Simulation summary

Crystal & Symmetry & System & Functional & Remark & Result \\
\hline
PdNiGe2 (010) & P21/m, #11 & 3.5 Å thick & hybrid DFT (HSE06) & - & density of states within about 0.2 eV of the Fermi level 0.355 states/eV per atom \\
Fr4IrO4 & C2/m, #12 & neutral iridium monovacancy (VIr), supercell of 36 atoms & MS1 & not the ground state; doubtful: the moment doesn't fit the electron count, so bands are partly filled on this k-mesh & net spin moment of the cell 8.591 μB; largest spin moment on one atom 1.190 μB \\
Ti5NbTa2C6 & Amm2, #38 & - & DFT (r2SCAN) & - & formation energy -0.88 eV/atom \\
Mg4ZnSTe3Se & P1, #1 & - & DFT (LDA) & doubtful: it includes the strain energy of another functional's geometry & formation energy -0.90 eV/atom \\
SrMgAu (010) & Pnma, #62 & 4.5 Å thick & DFT (PBEsol) & - & density of states within about 0.2 eV of the Fermi level 0.607 states/eV per atom \\
Mg2Pt9Ni & P4/mmm & - & PBEsol+DMFT & - & largest lasting moment of a d shell in the paramagnet 0.355 μB; largest instantaneous moment of a d shell 1.046 μB \\
Y8SbTe4Se3 & R-3m, #166 & bromine on the tellurium site (BrTe) (site 1 of 2), 1 out of 8 & DFT (r2SCAN) & - & density of states within about 0.4 eV of the Fermi level 0.455 states/eV per atom \\
CaMg2S3 & Immm & (010) surface, 8.1 Å film & hybrid DFT (HSE06) & - & theoretical smallest direct gap 4.100 eV \\
monoclinic dibarium titanate & - & - & vdW-DF-cx & - & theoretical widest gap near the Fermi level 4.301 eV; theoretical gap between filled and empty levels 4.301 eV \\
ScRh3B4 & P63/m, #176 & neutral boron monovacancy (VB) (8-fold site), 32-atom simulation cell, with respect to the elemental phases & DFT (r2SCAN) & - & formation energy 2.03 eV \\
Ca2CrNbO6 & P21/c & (010) surface, 11.0 Å film & DFT (r2SCAN) & not the ground state & electron affinity 3.38 eV \\
Ni3Al2AgCu9 & Cm & - & PET-OMat-S (machine-learned potential) & - & transverse speed of sound in a polycrystal 2.386 km/s; elastic Debye temperature 345.5 K \\
Bi2SSeI2 & - & 2D slab & HISS & doubtful & electron affinity 4.44 eV \\
Ge8SSe5Te2 & Pm, #6 & antimony on the germanium site (SbGe) (site 6 of 8), 1 out of 16 & SCAN & doubtful: it includes the strain energy of another functional's geometry & substitution energy 0.76 eV \\
copper iron tin sulphide (100) & I-42m, #121 & 10.8 Å thick & DFT (r2SCAN) & not the ground state & surface energy 0.83 J/m2 \\
lanthanum(II) bromide & R3m, #160 & 2D slab, 1 monolayer & r2SCAN+D3(BJ) & - & work function 4.11 eV \\
Rh4Co (11-20) & R-3m, #166 & 7.9 Å thick & DFT (LDA) & doubtful: it includes the strain energy of another functional's geometry & surface energy 2.95 J/m2 \\
In6PAs2Sb3 & P3m1, #156 & silicon on the arsenic site (SiAs) (site 2 of 2), 1 out of 6 & vdW-DF-cx & doubtful: it includes the strain energy of another functional's geometry & substitution energy 1.13 eV \\
Hf3Cr2N5 (001) & I4/mmm, #139 & 10.9 Å thick & SevenNet-l3i5 (machine-learned potential) & - & surface energy 1.24 J/m2 \\
Ti4W & P21/m & (001) surface, 20.7 Å film & HSE12s & - & work function 3.35 eV \\
ordered Hg0.5Zn0.5S & - & (100)-cut slab, approximately 10 Å thick, indexed in the unit cell of the ordered structure & DFT (r2SCAN) & - & ionization potential 5.99 eV \\
Pd4Si & - & (101)-cut slab, ≈9 Å thick, Pd → Au substitution at the outermost Pd sites & DFT (PBEsol) & - & work function 4.97 eV \\
Ti4MoAl3 & P4/mmm & - & r2SCAN+SOC & - & density of states within about 0.4 eV of the Fermi level 0.773 states/eV per atom \\
MgHfZn & - & (100)-cut slab, around 8 Å in thickness & DFT (PBEsol) & - & density of states within about 0.2 eV of the Fermi level 0.716 states/eV per atom \\
ordered Ba0.5Ca0.5O10 & I4/mmm, #139 & - & rev-vdW-DF2 & - & volume 15.3 Å³/atom \\
1T-TaS2 & P-3m1 & Cr substituting for Ta, 11.1% Cr & MS-B86bl & - & density of states within about 0.4 eV of the Fermi level 0.408 states/eV per atom; spin polarisation near the Fermi level -4.65 %; net spin moment of the cell 2.424 μB; largest spin moment on one atom 2.645 μB \\
ordered CdS0.75Te0.25 & Cm, #8 & - & PET-OMAD-S+D3(BJ) (machine-learned potential) & - & shear modulus (Hill average) 11.35 GPa; Young's modulus (Hill average) 31.95 GPa; highest zone-centre vibration of the computed cell 292.2 cm⁻¹; Poisson's ratio (Hill average) 0.408; longitudinal speed of sound in a polycrystal 3.683 km/s; transverse speed of sound in a polycrystal 1.454 km/s \\
Pd7CuP2 & I4/mmm, #139 & - & PET-MAD-S 1.6 (machine-learned potential) & - & bulk modulus 147 GPa \\
Mn3ZnF8 & C222, #21 & neutral fluorine monovacancy (VF) (site 2 of 3), supercell of 36 atoms & DFT (PBEsol) & not the ground state; doubtful & theoretical widest gap near the Fermi level 0.396 eV \\
La2Pd4GeAs3 & C222, #21 & phosphorus on the arsenic site (PAs) (5-fold site), 1 out of 9 & r2SCAN+SOC & doubtful: it includes the strain energy of another functional's geometry & substitution energy -0.18 eV \\
Y2ZrRh3 (10-10) & P-3m1, #164 & 16.3 Å thick & DFT (r2SCAN) & - & density of states within about 0.2 eV of the Fermi level 0.498 states/eV per atom \\
CaFeNiAs2 & I-4m2 & (100) surface, 7.9 Å film & hybrid DFT (HSE06) & not the ground state & density of states within about 0.2 eV of the Fermi level 0.188 states/eV per atom; spin polarisation near the Fermi level 96.49 %; largest spin moment on one atom 3.121 μB \\